## diiron silicide (Fe2Si) [P-3m1], point defect Sn(Fe) (next to 2 Fe and 6 Si), 1 in 24
DFT (r2SCAN) results
remark: doubtful: the cells may be in different spin or electronic states, so their differences needn't come from the stated change
a: 4.014 Å
lattice parameter c: 4.906 Å
mean dopant-site bond length (CN = 8): 2.653 Å
per-atom volume change ΔV/V_0: 7.459 %

## CaPt2GaSi [Cmme], Zn substituting for Pt (5-fold site), 1 in 12
DFT (r2SCAN) results
remark: doubtful: the cells may differ in a second way, such as a distortion that only some of them made, so their differences needn't come from the stated change
a: 5.702 Å
lattice parameter b: 6.223 Å
lattice parameter c: 10.11 Å

## TaWSe4 [Pmma]
r2SCAN+rVV10 results
a: 12.98 Å
lattice parameter b: 3.380 Å
lattice parameter c: 5.854 Å

## Sr2TeBr2 [R-3m]
HSE06+D3 results
a: 4.648 Å
lattice parameter c: 30.21 Å
volumetric mass density: 4.079 g/cm3
average nearest-neighbor distance ⟨d_NN⟩: 3.120 Å
average interlayer spacing: 10.07 Å

## zircon-type ZrSiO4, point defect Be(Si), 1 in 8
DFT (r2SCAN) results
a: 6.619 Å
lattice parameter c: 5.982 Å
mean dopant-site bond length (CN = 4): 1.616 Å
per-atom volume change ΔV/V_0: -0.250 %

## HfPdNiAl [P63mc], Au substituting for Ni, 1 in 8
DFT (r2SCAN) results
a: 4.184 Å
lattice parameter c: 8.335 Å
mean dopant-site bond length (CN = 11): 2.776 Å
per-atom volume change ΔV/V_0: 1.608 %

## MoMn2B4 [Immm]
DFT (PBEsol) results
a: 2.992 Å
lattice parameter b: 3.046 Å
lattice parameter c: 12.75 Å
volumetric mass density: 7.118 g/cm3
average nearest-neighbor distance ⟨d_NN⟩: 1.954 Å
min. internuclear distance: 1.785 Å

## α-nickel(II) molybdate, point defect Cd(Ni) (site 1 of 2), 1 in 4
hybrid DFT (HSE06) results
a: 9.703 Å
lattice parameter b: 9.062 Å
lattice parameter c: 7.712 Å
mean dopant-site bond length (CN = 6): 2.221 Å
per-atom volume change ΔV/V_0: 5.790 %

## BaScAuTe3 [Cmcm]
DFT (PBEsol) results
a: 4.332 Å
lattice parameter b: 14.60 Å
lattice parameter c: 11.04 Å
volumetric mass density: 7.254 g/cm3
average nearest-neighbor distance ⟨d_NN⟩: 2.887 Å
avg. distance from Sc to its 6 NNs: 2.976 Å

## AgAlO2 [P63/mmc], Re substituting for Al, 1 in 8
DFT (r2SCAN) results
a: 2.908 Å
lattice parameter c: 12.52 Å
mean dopant-site bond length (CN = 6): 2.015 Å
per-atom volume change ΔV/V_0: 4.066 %

## V3Mo5N8 [P-3m1], point defect O(N) (next to 3 Mo and 3 V), 1 in 16
DFT (r2SCAN) results
a: 5.650 Å
lattice parameter c: 5.513 Å
mean dopant-site bond length (CN = 6): 2.249 Å
per-atom volume change ΔV/V_0: 0.701 %

## Ta3Ga2N [P4132], P substituting for N, 12.5% P
DFT (r2SCAN) results
a: 7.034 Å
mean dopant-site bond length (CN = 6): 2.378 Å
per-atom volume change ΔV/V_0: 2.368 %